First-principles data

Crystal; Functional; Remark; Result
amorphous Zn–Ga–In–O (23.2 at.% Zn, 14.3 at.% Ga, 7.1 at.% In and 55.4 at.% O); r²SCAN+rVV10; a learned potential made the glass; "density 5.589 g/cm³; Young's modulus 94.5 GPa; mean coordination of the cations 4.48; mean bond length 1.984 Å; formation energy -1.74 eV/atom"
amorphous Si–Al–O (29.9 at.% Si, 4.1 at.% Al and 66 at.% O); r²SCAN+rVV10; a learned potential made the glass; "density 2.305 g/cm³; Young's modulus 73.0 GPa; mean coordination of the cations 4.00; mean bond length 1.634 Å; formation energy -2.98 eV/atom"
amorphous As30Sn6Se48Te16; r²SCAN+rVV10; a learned potential made the glass; "density 4.799 g/cm³; Young's modulus 16.0 GPa; mean coordination 2.46; mean bond length 2.529 Å; formation energy -0.0404 eV/atom"
amorphous GeAsSe (atomic ratio Ge:As:Se = 31:36:33); r²SCAN+rVV10; a learned potential made the glass; "density 4.755 g/cm³; Young's modulus 32.6 GPa; mean coordination 2.98; mean bond length 2.452 Å; formation energy -0.0432 eV/atom"
amorphous B–Si–O–N (21.9 at.% B, 19.5 at.% Si, 32.2 at.% O and 26.4 at.% N); r²SCAN+rVV10; a learned potential made the glass; "density 2.275 g/cm³; Young's modulus 95.7 GPa; mean coordination of the cations 3.42; mean bond length 1.560 Å; formation energy -1.87 eV/atom"
amorphous Ga29Te63Se8; r²SCAN+rVV10; a learned potential made the glass; "density 5.321 g/cm³; Young's modulus 24.8 GPa; mean coordination 2.92; mean bond length 2.662 Å; formation energy -0.225 eV/atom"
amorphous Si36Ta34Ti20Zr10 oxide; r²SCAN+rVV10; a learned potential made the glass; "density 4.757 g/cm³; Young's modulus 80.4 GPa; mean coordination of the cations 4.90; mean bond length 1.853 Å; formation energy -3.09 eV/atom"
amorphous SiSe (atomic ratio Si:Se = 18:82); a learned potential; -; "density 3.554 g/cm³; number density 30.66 atoms/nm³; mean coordination 2.363"
amorphous Al–Hf–Ta–O (11.4 at.% Al, 11.4 at.% Hf, 10.7 at.% Ta and 66.6 at.% O); r²SCAN+rVV10; a learned potential made the glass; "density 7.083 g/cm³; Young's modulus 124 GPa; mean coordination of the cations 5.51; mean bond length 1.979 Å; formation energy -3.30 eV/atom"
amorphous Si–Y–Al–O (21.1 at.% Si, 8.6 at.% Y, 6.1 at.% Al and 64.2 at.% O); r²SCAN+rVV10; a learned potential made the glass; "density 3.212 g/cm³; Young's modulus 87.7 GPa; mean coordination of the cations 4.64; mean bond length 1.886 Å; formation energy -3.22 eV/atom"
amorphous In–Al–Zn–O (24 at.% In, 13 at.% Al, 3.7 at.% Zn and 59.3 at.% O); r²SCAN+rVV10; a learned potential made the glass; "density 5.686 g/cm³; Young's modulus 107 GPa; mean coordination of the cations 5.10; mean bond length 2.048 Å; formation energy -2.22 eV/atom"
amorphous Sc–Al–Hf–O (15.2 at.% Sc, 12.9 at.% Al, 9.9 at.% Hf and 62 at.% O); r²SCAN+rVV10; a learned potential made the glass; "density 5.330 g/cm³; Young's modulus 136 GPa; mean coordination of the cations 5.50; mean bond length 2.018 Å; formation energy -3.59 eV/atom"
amorphous Mg–Zr–O (20 at.% Mg, 20 at.% Zr and 60 at.% O); r²SCAN+rVV10; a learned potential made the glass; "density 4.542 g/cm³; Young's modulus 139 GPa; mean coordination of the cations 5.65; mean bond length 2.088 Å; formation energy -3.35 eV/atom"
amorphous Ga–In–Sn–O (19.1 at.% Ga, 10.3 at.% In, 8.8 at.% Sn and 61.8 at.% O); r²SCAN+rVV10; a learned potential made the glass; "density 6.136 g/cm³; Young's modulus 122 GPa; mean coordination of the cations 5.25; mean bond length 2.019 Å; formation energy -1.88 eV/atom"
amorphous Si–Ge–Mg–O (20 at.% Si, 8.6 at.% Ge, 7.1 at.% Mg and 64.3 at.% O); r²SCAN+rVV10; a learned potential made the glass; "density 2.879 g/cm³; Young's modulus 69.5 GPa; mean coordination of the cations 4.17; mean bond length 1.742 Å; formation energy -2.64 eV/atom"
CoTaP glass (atomic ratio Co:Ta:P = 71:17:12); r2SCAN; a learned potential made the glass; "density 10.65 g/cm³; mean coordination 12.4; mean bond length 2.569 Å; formation energy -0.101 eV/atom"
amorphous Ta–Al–Ba–O (20.2 at.% Ta, 8.8 at.% Al, 3.6 at.% Ba and 67.4 at.% O); r²SCAN+rVV10; a learned potential made the glass; "density 6.483 g/cm³; Young's modulus 85.5 GPa; mean coordination of the cations 5.61; mean bond length 2.075 Å; formation energy -3.12 eV/atom"
amorphous Sn–Zr–Hf–In–O (19.5 at.% Sn, 7.4 at.% Zr, 4.7 at.% Hf, 2 at.% In and 66.3 at.% O); r²SCAN+rVV10; a learned potential made the glass; "density 6.761 g/cm³; Young's modulus 146 GPa; mean coordination of the cations 6.09; mean bond length 2.093 Å; formation energy -2.46 eV/atom"
amorphous Si–Ti–O (26.7 at.% Si, 6.7 at.% Ti and 66.7 at.% O); r²SCAN+rVV10; a learned potential made the glass; "density 2.435 g/cm³; Young's modulus 63.6 GPa; mean coordination of the cations 4.07; mean bond length 1.665 Å; formation energy -3.02 eV/atom"
amorphous Mg–Si–Ta–O–N (15.3 at.% Mg, 15.3 at.% Si, 8.7 at.% Ta, 46.7 at.% O and 14 at.% N); a learned potential; -; "density 4.305 g/cm³; number density 78.28 atoms/nm³; mean coordination of the cations 4.631"
amorphous Sn–Al–Zn–O (19.6 at.% Sn, 13.3 at.% Al, 4.1 at.% Zn and 63.1 at.% O); r²SCAN+rVV10; a learned potential made the glass; "density 5.452 g/cm³; Young's modulus 137 GPa; mean coordination of the cations 5.25; mean bond length 1.980 Å; formation energy -2.21 eV/atom"
WNiAl glass (atomic ratio W:Ni:Al = 67:21:12); r2SCAN; a learned potential made the glass; "density 15.48 g/cm³; mean coordination 12.6; mean bond length 2.779 Å; formation energy 0.214 eV/atom"
amorphous Al–Hf–Zr–O (13.5 at.% Al, 12.5 at.% Hf, 9.6 at.% Zr and 64.4 at.% O); r²SCAN+rVV10; a learned potential made the glass; "density 6.362 g/cm³; Young's modulus 151 GPa; mean coordination of the cations 5.85; mean bond length 2.027 Å; formation energy -3.53 eV/atom"
CoP glass (atomic ratio Co:P = 79:21); r2SCAN; a learned potential made the glass; "density 8.099 g/cm³; mean coordination 11.9; mean bond length 2.474 Å; formation energy -0.112 eV/atom"
amorphous Ca50W28Zr22; r2SCAN; a learned potential made the glass; "density 4.965 g/cm³; mean coordination 12.2; mean bond length 3.455 Å; formation energy 0.326 eV/atom"
amorphous Ge–Zr–Ba–O (20.1 at.% Ge, 11.6 at.% Zr, 2.4 at.% Ba and 65.9 at.% O); r²SCAN+rVV10; a learned potential made the glass; "density 4.639 g/cm³; Young's modulus 76.2 GPa; mean coordination of the cations 5.24; mean bond length 2.030 Å; formation energy -2.47 eV/atom"
amorphous Si–Ti–O–N (32.3 at.% Si, 2.1 at.% Ti, 59.8 at.% O and 5.9 at.% N); a learned potential; -; "density 2.335 g/cm³; number density 68.81 atoms/nm³; mean coordination of the cations 4.015"
amorphous Co87Sc13; r2SCAN; a learned potential made the glass; "density 7.719 g/cm³; mean coordination 12.5; mean bond length 2.591 Å; formation energy -0.00494 eV/atom"
a-Mg40Ti21Zr18B21 (at.%); r2SCAN; a learned potential made the glass; "density 3.550 g/cm³; mean coordination 11.8; mean bond length 2.908 Å; formation energy -0.0550 eV/atom"
amorphous Al46Hf29Ta25 oxide; r²SCAN+rVV10; a learned potential made the glass; "density 6.603 g/cm³; Young's modulus 123 GPa; mean coordination of the cations 5.36; mean bond length 1.953 Å; formation energy -3.30 eV/atom"
amorphous Y–Zr–Ta–O (15.9 at.% Y, 10.4 at.% Zr, 8.3 at.% Ta and 65.4 at.% O); r²SCAN+rVV10; a learned potential made the glass; "density 6.058 g/cm³; Young's modulus 116 GPa; mean coordination of the cations 6.41; mean bond length 2.183 Å; formation energy -3.60 eV/atom"
amorphous Ge48Se45S7; r²SCAN+rVV10; a learned potential made the glass; "density 4.614 g/cm³; Young's modulus 28.0 GPa; mean coordination 2.96; mean bond length 2.478 Å; formation energy -0.139 eV/atom"